cubic Ba3Ta4O12 [Im-3m] by r2SCAN => net transport spin polarization along the majority-spin direction 0.00 %
Ba2Ag3Hg2 [Cmcm] by r2SCAN => net transport spin polarization along the majority-spin direction 0.00 %, lowest Drude plasma frequency in any crystal direction 2.70 eV, ω_p (maximum over directions) 3.73 eV, ρλ product 24.9 10⁻¹⁶ Ω m², best-axis resistivity scaling figure of merit ρ_0 × λ 18.9 10⁻¹⁶ Ω m², product of bulk resistivity and mean free path along the least favourable axis 35.5 10⁻¹⁶ Ω m²
orthorhombic Y2Ge3 [Immm] by r2SCAN => net transport spin polarization along the majority-spin direction 0.00 %, lowest Drude plasma frequency in any crystal direction 3.13 eV, ω_p (maximum over directions) 4.87 eV, ρλ product 22.7 10⁻¹⁶ Ω m², best-axis resistivity scaling figure of merit ρ_0 × λ 15.2 10⁻¹⁶ Ω m², product of bulk resistivity and mean free path along the least favourable axis 30.8 10⁻¹⁶ Ω m²
tetragonal Ag5Zn4Al [P4/mmm] by r2SCAN => net transport spin polarization along the majority-spin direction 0.00 %, lowest Drude plasma frequency in any crystal direction 7.61 eV, ω_p (maximum over directions) 8.45 eV, ρλ product 10.2 10⁻¹⁶ Ω m², best-axis resistivity scaling figure of merit ρ_0 × λ 9.5 10⁻¹⁶ Ω m², product of bulk resistivity and mean free path along the least favourable axis 11.8 10⁻¹⁶ Ω m²
rhombohedral BiSb2Te4 [R-3m] by r2SCAN => net transport spin polarization along the majority-spin direction 0.00 %, lowest Drude plasma frequency in any crystal direction 3.66 eV, ω_p (maximum over directions) 5.44 eV, ρλ product 17.3 10⁻¹⁶ Ω m², best-axis resistivity scaling figure of merit ρ_0 × λ 14.7 10⁻¹⁶ Ω m², product of bulk resistivity and mean free path along the least favourable axis 26.6 10⁻¹⁶ Ω m²
orthorhombic Hf3Zn5 [Cmcm] by r²SCAN+rVV10 => net transport spin polarization along the majority-spin direction 0.00 %, root mean square Fermi velocity 3.83 10⁵ m/s, lowest Drude plasma frequency in any crystal direction 3.26 eV, ρλ product 17.0 10⁻¹⁶ Ω m², best-axis resistivity scaling figure of merit ρ_0 × λ 15.4 10⁻¹⁶ Ω m², product of bulk resistivity and mean free path along the least favourable axis 18.7 10⁻¹⁶ Ω m²
tetragonal Hf3Ir [I-42m] by r2SCAN => net transport spin polarization along the majority-spin direction -1 %, lowest Drude plasma frequency in any crystal direction 1.56 eV, ω_p (maximum over directions) 2.18 eV, ρλ product 26.6 10⁻¹⁶ Ω m², best-axis resistivity scaling figure of merit ρ_0 × λ 18.7 10⁻¹⁶ Ω m², product of bulk resistivity and mean free path along the least favourable axis 33.8 10⁻¹⁶ Ω m²
rhombohedral Ba2Ta15O32 [R-3] by r2SCAN => net transport spin polarization along the majority-spin direction 0.00 %, lowest Drude plasma frequency in any crystal direction 0.58 eV, ω_p (maximum over directions) 0.59 eV, ρλ product 119.9 10⁻¹⁶ Ω m², best-axis resistivity scaling figure of merit ρ_0 × λ 119.8 10⁻¹⁶ Ω m², product of bulk resistivity and mean free path along the least favourable axis 120.1 10⁻¹⁶ Ω m²